DFT results

| Crystal | Symmetry | Case | Functional | Remark | Result |
|---|---|---|---|---|---|
| TiN(111), with a full layer of NH in the places of the next N | - | surface N atom (bonded to 3 Ti; accepting an H bond from N; 0.1 Å below the adsorbate-free surface's top heavy atom) beside reacted NH2 (turned into NH3 (with H from the slab, with no bond to the surface)), coverage 1.08 per nm² | r2SCAN ΔSCF on r2SCAN+rVV10 geometries | its lab check passed, but had no case like this; an idealized termination; other products may be lower | core-level N 1s binding energy (from the Fermi level, calibrated to one measured line) 395.65 eV; core-level N 1s binding-energy shift (relative to the substrate's own line) -1.57 eV; initial-state part of the N 1s shift (relative to the substrate's own line) -1.46 eV; final-state (screening) part of the N 1s shift (relative to the substrate's own line) -0.11 eV |
| Ga replacing Si near the interface of SiO2 on the polar GaN surfaces | - | 2.0 Å into the amorphous SiO2 from interface 2, the N face, (000-1), of GaN against SiO2, at a site bonded to 1 N + 3 O | HISS | one site in one model; shallow levels aren't counted | stable charge with the Fermi level at the VBM of GaN 1 e; stable charge with the Fermi level at the CBM of GaN -1 e |
| amorphous phase of As2Se3 | - | reaction As-As + H2 → As-H + H-As of one molecule with one As-As bond, at one 2.51 Å bond picked for a low transition state and as typical, with the attacked As bonded to 1 Se and 2 As, and the leaving As to 2 Se and 1 As at angles of 89° and 107° to the bond, with the molecule beside it, before it reacts | r2SCAN+rVV10 | a learned potential made the glass | Bader charge of the attacked As 0.18 e; Bader charge of the leaving As 0.40 e; Bader charge of the molecule's attacking H 0.00 e; Bader charge of the transferred H -0.02 e |
| unsupported (211) nanosheet comprising 5 cationic layers of antipolar Pbca-Hf0.5Zr0.5O2 | - | indexed on a 10.0 × 5.2 × 5.1 Å cell, Hf and Zr in alternate planes, with 4 × (O replaced by 2 F) on each face per 90 Å² cell | one-shot HSE06 on r2SCAN+rVV10 orbitals and geometries | not checked against measurements; the k-mesh can miss a band edge | electron affinity (from the bulk band edge, face with the higher vacuum level) 3.39 eV; electron affinity (from the bulk band edge, face with the lower vacuum level) 3.33 eV |
| HfB2 | P6/mmm, #191 | vacancy-mediated Co diffusion, on Hf's site, paired with a vacancy of Hf | r²SCAN | - | Bader charge of Co (in the lowest state) 0.69 e; magnetic moment of Co (in the lowest state) 2.04 μB; relaxation volume (in the lowest state) -6.8 Å³; shortest Co-B distance (in the lowest state) 2.39 Å; shortest Co-Hf distance (in the lowest state) 3.01 Å |
| HfSiO4 | I4_1/amd, #141 | missing O atom neighboring a substitutional F impurity at the O site (v_O–F_O), charge -1, Cs symmetry, atom: the defect's F, with 2 Hf, 1 O and 1 Si as neighbours | PBEsol at r2SCAN's lattice | - | single-atom (Einstein) wavenumber (stiffest axis, with all other atoms held) 428 cm-1 |
| Al(C2H5)2Cp adsorbed on Al/Ru-terminated RuAl(110) | - | - | detailed balance with unit sticking on optB88-vdW//rev-vdW-DF2 | the same calculation in rev-vdW-DF2 missed its lab check on binding energies; an adsorbate's ring lies on the surface, and has nearly left its metal | log10 of the desorption rate constant in s⁻¹ (200 °C) -11.4; log10 of the desorption rate constant in s⁻¹ (300 °C) -5.7; log10 of the desorption rate constant in s⁻¹ (400 °C) -1.7 |
| Ru(0001)-(2×2) with 0.25 ML of O in hcp sites | - | surface O atom (bonded to 2 Ru, and to Ti of the adsorbate; 0.4 Å above the adsorbate-free surface's top heavy atom) beside intact adsorbed TiF4, coverage 0.99 per nm² | r2SCAN+rVV10 | a bond of the surface opens | shortest bond length O-Ru 2.06 Å; longest bond length O-Ru 2.19 Å; bond length O-Ti (to the adsorbate) 1.87 Å |